First-principles data

Calculations on the reaction CH3* + H* → CH4(g) (recombinative desorption) at two bonded surface atoms (Ga-CH3 and As-H) on biaxially strained GaAs(110) (+1.5% in plane, otherwise clean) (surface cell area 1.39 nm²) with rev-vdW-DF2//r2SCAN+rVV10 (remark: r2SCAN+rVV10 missed its lab check on barriers; a higher saddle may lie on the way) yield an activation energy E_a of 1.47 eV and a reverse activation energy from the adsorbed products of 1.88 eV. With RPBE//r2SCAN+rVV10, we obtain for the reaction O-GaEt2* + H2O2 → O-GaEt(OOH)* + C2H6 (co-reactant's ligand exchange; following O-H* + GaEt3 → O-GaEt2* + C2H6; the grafted Ga is bonded to one O and one OH of the surface) on (101)-oriented alpha-cristobalite SiO2 with a silanol number of 4.9 OH/nm2 (all single silanols) (1.63 nm² surface cell) (remark: r2SCAN+rVV10 missed its lab check on barriers) an activation energy E_a measured from the adsorbed state of 1.29 eV, a saddle-point energy relative to the reactant asymptote of 0.91 eV and a reverse activation energy relative to the adsorbed products of 1.47 eV. With r2SCAN+rVV10, we obtain for the etch step (*Ge)(*GeH)GeF2 → the surface without it + GeF2(g) (GeF2 leaving; once the site has reacted with 1 HF) on Ge(110), with one H on each top Ge atom (1.36 nm² cell) (remark: this method missed its lab check on barriers) a reaction barrier of 1.61 eV and a reverse activation energy relative to the adsorbed products of 0.67 eV. Calculations on the etch step (*N)2(*NH)SiF + HF(g) + H2O(g) → (*N)2SiF2···*NH2 + H2O(g) (HF adding across the Si-N back bond (to *NH), with H2O as the proton's relay) on β-Si3N4(0001) with 6.0 NH2 and 6.0 NH per nm² (1.50 nm² cell) with RPBE//r2SCAN+rVV10 (remark: r2SCAN+rVV10 missed its lab check on barriers; a lower path may exist) yield an E_a from the adsorbed state of 1.49 eV, a saddle-point energy relative to the separated reactants of 0.89 eV, a barrier for the reverse step, starting from an intermediate of 0.94 eV and an overall barrier including desorption (largest rise from any state to a later one) of 1.49 eV. Calculations on the reaction I* + H* → HI(g) (recombinative desorption) at the two atoms of one dimer (Ge-I and Ge-H) on otherwise Cl-passivated Si(001)-(2 × 1) surface (2.36 nm² surface cell) with rev-vdW-DF2//r2SCAN+rVV10 (remark: r2SCAN+rVV10 missed its lab check on barriers) yield an E_a of 1.44 eV, a reverse activation energy relative to the adsorbed products of 0.13 eV and an overall energy barrier including desorption (largest rise from any state to a subsequent one) of 2.10 eV. With rev-vdW-DF2//r2SCAN+rVV10, we obtain for the etch step (*Si)(*SiH)2SiBr + HBr(g) → (*SiH)2SiBr2 + *SiH (HBr breaking the Si-Si back bond) on Si(110), with one H on each top Si atom (1.25 nm² cell) (remark: r2SCAN+rVV10 missed its lab check on barriers) an E_a (from the adsorbed state) of 2.14 eV, a saddle-point energy relative to the separated-reactant asymptote of 1.91 eV and a reverse activation barrier of 2.34 eV. With RPBE//r2SCAN+rVV10, we obtain for the reaction O-H* + Ta(NMe2)5 → O-Ta(NMe2)4* + HNMe2 (first ligand exchange) on hydroxylated hexagonal La2O3(0001), with 10.0 OH per nm² (1.20 nm² cell) (remark: r2SCAN+rVV10 missed its lab check on barriers) an E_a from the adsorbed state of 0.26 eV, a ΔE_TS with reactants at infinite separation as reference of 1.77 eV, a reverse activation energy from the adsorbed products of 0.80 eV and an overall energy barrier including desorption (largest rise from any state to a later one) of 1.77 eV. Calculations on the reaction O-Ti(NMe2)3* + H2O → O-Ti(NMe2)2(OH)* + HNMe2 (co-reactant's ligand exchange; following O-H* + Ti(NMe2)4 → O-Ti(NMe2)3* + HNMe2; the grafted Ti is bonded to two O and one OH of the surface) on amorphous Ta2O5 with 4.7 OH per nm² (1.27 nm² cell) with rev-vdW-DF2//r2SCAN+rVV10 (remark: r2SCAN+rVV10 missed its lab check on barriers; a barrierless path may exist; a higher saddle may lie on the way; a lower path may exist; one patch of a glass that a learned potential made; other bonds change too) yield an E_a from the adsorbed state of 0.36 eV, a ΔE_TS with reactants at infinite separation as reference of -0.45 eV and a reverse activation energy from the adsorbed products of 0.62 eV. With HSE06-D3(BJ)//r2SCAN+rVV10, we obtain for the reaction O-AlMeCl* + O3 → O-AlCl(CH2-OOOH)* (oxidant's insertion; following O-H* + AlMe2Cl → O-AlMeCl* + CH4; the grafted Al is bonded to one O and two OH of the surface) on hydroxylated α-Al2O3(0001), with 15.3 bridging OH per nm² (1.37 nm² cell) (remark: not checked against measurements; a barrierless path may exist; one determinant describes ozone poorly) an E_a from the adsorbed state of 0.19 eV, a ΔE_TS with reactants at infinite separation as reference of 0.08 eV, a barrier for the reverse reaction of 2.40 eV and an overall reaction barrier, maximum energy rise from any state to a subsequent state of 0.19 eV. With ωB97M-V//r2SCAN+rVV10, we obtain for the reaction Ga(C2H5)3(g) → Ga(C2H5)2* + C2H5* (dissociative adsorption; Ga(C2H5)2 goes to the Sb atom and C2H5 to the Ga atom) at two bonded surface atoms (bare Ga and bare Sb) on clean GaSb (110) (surface cell area 1.58 nm²) (remark: r2SCAN+rVV10 missed its lab check on barriers) an E_a from the adsorbed state of 0.32 eV, a ΔE_TS with reactants at infinite separation as reference of -0.89 eV, a barrier for the reverse reaction of 0.69 eV and an overall reaction barrier, maximum energy rise from any state to a subsequent state of 0.32 eV. Calculations on the reaction N2H4(g) → NH2* + NH2* (dissociative adsorption; NH2 goes to the N atom and NH2 to the In atom) at two bonded surface atoms (bare In and bare N) on clean InN (10-10) (surface cell area 1.61 nm²) with r2SCAN+rVV10 (remark: this method missed its lab check on barriers; a higher saddle may lie on the way) yield an E_a from the adsorbed state of 3.39 eV, a ΔE_TS with reactants at infinite separation as reference of 1.47 eV and a barrier for the reverse reaction of 3.66 eV. Calculations on the etch step *TiF + HCl(g) → *TiF-Cl + H (on 1 O) (HCl splitting its H-Cl bond) on F-terminated rutile TiO2(110) with terminal and bridging fluorine densities of 5.2 and 5.2 nm⁻², respectively (surface unit cell of 1.15 nm²) with RPBE//r2SCAN+rVV10 (remark: not checked against measurements; sensitive to the slab's thickness; the surface is metastable, as it has a lower form) yield an E_a from the adsorbed state of 1.64 eV, a saddle-point energy relative to the separated reactants of 1.71 eV, a reverse activation barrier, E_a,rev of 0.24 eV and an overall activation energy, taken as the largest climb from any state to a later one of 1.71 eV. With r2SCAN+rVV10, we obtain for the ligand transfer Cl* + Al(CH3)3 → CH3* + AlCl(CH3)2, which hands CH3 to a top Ga atom (originally bonded to 3 N and 2 Cl) on Cl-covered GaN(0001) having three Cl atoms for each four uppermost Ga (surface unit cell of 1.05 nm²) (remark: this method missed its lab check on barriers; the polar slab has an unscreened field; the saddle may be that of another motion) an activation energy referenced to the starting configuration of the path of 0.74 eV, a saddle-point energy relative to the separated reactants of 0.28 eV, a reverse activation energy from the adsorbed products of 1.32 eV and an overall barrier including desorption (largest rise from any state to a later one) of 0.74 eV. Calculations on the reaction Fe(CO)5 → Fe(CO)4* + CO (neutral ligand's displacement) on hydroxylated monoclinic HfO2(-111) surface with terminal and bridging OH densities of 2.3 and 2.3 nm⁻², respectively (surface cell area 1.31 nm²) with ωB97M-V//r2SCAN+rVV10 (remark: not checked against measurements; its electronic state is in doubt) yield an E_a from the adsorbed state of 1.53 eV, a ΔE_TS with reactants at infinite separation as reference of 0.59 eV and a reverse activation energy from the adsorbed products of 0.85 eV.